{"compound": "non-crystalline InGaZnO4", "system": "In atom (with a share of the trapped electrons; neighbours O at 2.14, 2.32, 2.46 and 2.47 Å; nearest metal Zn at 3.04 Å; 2.65 Å from the defect) at interstitial H (charge -1; as a hydroxyl; nearest metals Zn at 2.3 Å, Zn at 2.5 Å, Zn at 2.6 Å, In at 2.7 Å and Ga at 3.3 Å)", "method": "HSE06 ΔSCF on r2SCAN geometries", "remark": "not checked against measurements; a learned potential made the glass; it may ionize in a larger cell; metals trap two of the electrons, and in HSE06 such forms are almost never as stable as charge +1; without the cell's charged background, about 0.2 eV higher per unit of positive charge", "XPS chemical shift ΔEb of the In 3d level relative to its mean in the defect-free film [eV]": -0.87}
{"compound": "InP", "system": "phosphorus vacancy, charge +3, atom: In with 3 P at 2.49 Å, 3.1 Å from the defect", "method": "HSE06 ΔSCF on r2SCAN geometries", "remark": "such values missed their lab check, which had only other elements; one k-point can split like atoms by about 0.3 eV", "ΔEB(In 3d) relative to the perfect crystal [eV]": 1.34}
{"compound": "a-InGaZnO (In:Ga:Zn = 2:2:1)", "system": "In atom (with a share of the trapped electrons; neighbours O at 2.12, 2.16, 2.23, 2.29 and 2.41 Å; nearest metal In at 2.87 Å; 3.69 Å from the defect) at interstitial H (charge -1; as a hydroxyl; nearest metals Ga at 2.6 Å, In at 2.6 Å, Ga at 2.6 Å, In at 2.7 Å and Ga at 3.1 Å)", "method": "LAK ΔSCF on r2SCAN geometries", "remark": "not checked against measurements; a learned potential made the glass; it may ionize in a larger cell; metals trap two of the electrons, and in HSE06 such forms are almost never as stable as charge +1; without the cell's charged background, about 0.2 eV higher per unit of positive charge", "XPS chemical shift ΔEb of the In 3d level relative to its mean in the defect-free film [eV]": -0.12}
{"compound": "a-InGaZnO (In:Ga:Zn = 10:1:1)", "system": "In atom (with a share of the trapped electrons; neighbours O at 2.11, 2.14, 2.26 and 2.27 Å; nearest metal In at 3.11 Å; 1.75 Å from the defect) at an O vacancy holding one H (charge -1; as H on metal; the missing O was bonded to 4 In; nearest metals In at 1.7 Å, In at 1.9 Å, In at 2.2 Å, In at 3.1 Å and In at 3.7 Å)", "method": "r2SCAN ΔSCF", "remark": "not checked against measurements; a learned potential made the glass; it may ionize in a larger cell; metals trap two of the electrons, and in HSE06 such forms are almost never as stable as charge +1; without the cell's charged background, about 0.2 eV higher per unit of positive charge", "XPS chemical shift ΔEb of the In 3d level relative to its mean in the defect-free film [eV]": -0.64}
{"compound": "a-InGaZnO (In:Ga:Zn = 4:2:3)", "system": "In atom (neighbours O at 2.01, 2.08, 2.23 and 2.31 Å; H at 1.84 Å; nearest metal Ga at 3.10 Å; 1.84 Å from the defect) at an O vacancy holding two H (charge +2; as one H on metal and a hydroxyl; the missing O was bonded to 3 In; nearest metals In at 2.0 Å, In at 2.2 Å, In at 2.2 Å, Ga at 3.0 Å and Zn at 3.1 Å)", "method": "r2SCAN ΔSCF", "remark": "not checked against measurements; a learned potential made the glass; without the cell's charged background, about 0.2 eV higher per unit of positive charge", "XPS chemical shift ΔEb of the In 3d level relative to its mean in the defect-free film [eV]": 0.42}
{"compound": "amorphous In-Ga oxide (In:Ga = 3:1)", "system": "In atom (neighbours O at 2.03, 2.08, 2.11, 2.12 and 2.31 Å; nearest metal In at 3.19 Å; 2.42 Å from the defect) at an O vacancy (charge +2; the missing O was bonded to 4 In; nearest metals In at 2.4 Å, In at 2.5 Å, In at 2.6 Å, In at 3.1 Å and In at 3.2 Å)", "method": "LAK ΔSCF on r2SCAN geometries", "remark": "not checked against measurements; a learned potential made the glass; includes a lasting rearrangement of the glass; without the cell's charged background, about 0.2 eV higher per unit of positive charge", "XPS chemical shift ΔEb of the In 3d level relative to its mean in the defect-free film [eV]": -0.06}
{"compound": "amorphous In-Ga-Zn oxide (In:Ga:Zn = 3:1:2)", "system": "In atom (with a share of the trapped electrons; neighbours O at 2.24, 2.26, 2.29, 2.30 and 2.34 Å; nearest metal Ga at 2.61 Å; 2.34 Å from the defect) at interstitial H (charge -1; as a hydroxyl; nearest metals In at 2.3 Å, In at 2.4 Å, In at 2.4 Å, In at 2.8 Å and In at 2.9 Å)", "method": "LAK ΔSCF on r2SCAN geometries", "remark": "not checked against measurements; a learned potential made the glass; it may ionize in a larger cell; metals trap two of the electrons, and in HSE06 such forms are almost never as stable as charge +1; without the cell's charged background, about 0.2 eV higher per unit of positive charge", "XPS chemical shift ΔEb of the In 3d level relative to its mean in the defect-free film [eV]": -0.27}
{"compound": "amorphous In-Ga-O with In:Ga = 1:2", "system": "In atom (with a share of the trapped electrons; neighbours O at 2.07, 2.08, 2.11 and 2.19 Å; nearest metal In at 3.15 Å; 3.18 Å from the defect) at interstitial H (charge -1; as a hydroxyl; nearest metals In at 2.4 Å, In at 2.7 Å, In at 2.7 Å, In at 2.8 Å and In at 3.0 Å)", "method": "r2SCAN ΔSCF", "remark": "not checked against measurements; a learned potential made the glass; it may ionize in a larger cell; metals trap two of the electrons, and in HSE06 such forms are almost never as stable as charge +1; includes a lasting rearrangement of the glass; without the cell's charged background, about 0.2 eV higher per unit of positive charge", "XPS chemical shift ΔEb of the In 3d level relative to its mean in the defect-free film [eV]": -0.22}
{"compound": "a-InGaZnO (In:Ga:Zn = 5:1:3)", "system": "In atom (neighbours O at 2.11, 2.13, 2.15, 2.29, 2.31 and 2.36 Å; nearest metal Ga at 3.02 Å; 2.77 Å from the defect) at interstitial H (charge +1; as a hydroxyl; nearest metals Zn at 2.4 Å, In at 2.7 Å, Ga at 2.8 Å, In at 2.8 Å and Zn at 3.0 Å)", "method": "HSE06 ΔSCF on r2SCAN geometries", "remark": "not checked against measurements; a learned potential made the glass; without the cell's charged background, about 0.2 eV higher per unit of positive charge", "XPS chemical shift ΔEb of the In 3d level relative to its mean in the defect-free film [eV]": 0.09}
{"compound": "amorphous In-Ga-O with In:Ga = 1:1", "system": "In atom (with a share of the trapped electrons; neighbours O at 2.12, 2.32, 2.37, 2.42 and 2.51 Å; nearest metal In at 2.93 Å; 1.87 Å from the defect) at an O vacancy holding one H (charge -1; as H on metal; the missing O was bonded to 3 In; nearest metals In at 1.7 Å, In at 1.9 Å, In at 2.4 Å, Ga at 3.4 Å and In at 3.4 Å)", "method": "HSE06 ΔSCF on r2SCAN geometries", "remark": "not checked against measurements; a learned potential made the glass; metals trap two of the electrons, and in HSE06 such forms are almost never as stable as charge +1; without the cell's charged background, about 0.2 eV higher per unit of positive charge", "XPS chemical shift ΔEb of the In 3d level relative to its mean in the defect-free film [eV]": -0.24}
{"compound": "non-crystalline In2O3", "system": "In atom (neighbours O at 2.05, 2.13, 2.16, 2.17 and 2.37 Å; H at 1.93 Å; nearest metal In at 3.03 Å; 1.93 Å from the defect) at interstitial H (charge -1; as H on metal; nearest metals In at 1.9 Å, In at 2.0 Å, In at 2.9 Å, In at 3.0 Å and In at 3.2 Å)", "method": "r2SCAN ΔSCF", "remark": "not checked against measurements; a learned potential made the glass; usually not the lowest form at this charge; without the cell's charged background, about 0.2 eV higher per unit of positive charge", "XPS chemical shift ΔEb of the In 3d level relative to its mean in the defect-free film [eV]": -0.51}
{"compound": "a-InGaZnO (In:Ga:Zn = 2:1:2)", "system": "In atom (with a share of the trapped electrons; neighbours O at 2.20, 2.24, 2.24, 2.32 and 2.39 Å; nearest metal Zn at 2.87 Å; 1.86 Å from the defect) at an O vacancy (charge 0; the missing O was bonded to 2 In, 1 Ga and 1 Zn; nearest metals Zn at 1.5 Å, In at 1.9 Å, Ga at 2.5 Å, In at 2.6 Å and Zn at 3.1 Å)", "method": "HSE06 ΔSCF on r2SCAN geometries", "remark": "not checked against measurements; a learned potential made the glass", "XPS chemical shift ΔEb of the In 3d level relative to its mean in the defect-free film [eV]": -0.21}